{"formula": "monoclinic CrTa4NbB6", "sg": "P2/m", "xc": "PET-OMat-S (machine-learned potential)", "wavenumber of the lowest-lying optical phonon at the Brillouin zone centre (negative if imaginary) [cm-1]": 127.9}
{"formula": "Rh6PdPt", "sg": "Cmmm", "xc": "MACE-MPA-0 (machine-learned potential)", "wavenumber of the lowest-lying optical phonon at the Brillouin zone centre (negative if imaginary) [cm-1]": 101.7}
{"formula": "orthorhombic BaCuSO", "sg": "Pmmm", "xc": "MACE-MPA-0 (machine-learned potential)", "wavenumber of the lowest-lying optical phonon at the Brillouin zone centre (negative if imaginary) [cm-1]": -212.9}
{"formula": "RuSbP", "sg": "Pmn21", "xc": "SevenNet-l3i5 (machine-learned potential)", "wavenumber of the lowest-lying optical phonon at the Brillouin zone centre (negative if imaginary) [cm-1]": 78.56}